formula & space group & theory & calculated band gap [eV] \\
\hline
Rb3UPu2Te6 & C2/m & HSE06 & 1.2 \\
BaLaAl2Ge2 & P-3m1 & r2SCAN & 0.0 \\